{"compound": "reaction MoF5(g) + 5/2 H2(g) → Mo(s) + 5 HF(g)", "method": "rev-vdW-DF2", "remark": "this method missed its lab check, putting depositions too far uphill", "electronic reaction energy [eV]": 0.62, "reaction free energy with each gas at 1 bar (200 °C) [eV]": -0.01, "reaction free energy with each gas at 1 bar (300 °C) [eV]": -0.21, "reaction free energy with each gas at 1 bar (400 °C) [eV]": -0.41}